Computed values

Calculations on the reaction O-H* + AlH3(NMe3) → O-AlH2(NMe3)* + H2 (first ligand exchange) on α-cristobalite SiO2(101) with 4.9 single silanols per nm² (1.63 nm² cell) with HSE06-D3(BJ)//r2SCAN+rVV10 with a CCSD(T) cluster correction (remark: not checked against measurements) yield an adsorption energy prior to reaction (negative values indicate binding) of -0.77 eV, an E(separated products) − E(separated reactants) of -2.08 eV, a reaction energy from isolated reactants to adsorbed products (before desorption) of -2.16 eV and an energy cost of releasing the product molecule from the surface into the gas phase of 0.07 eV.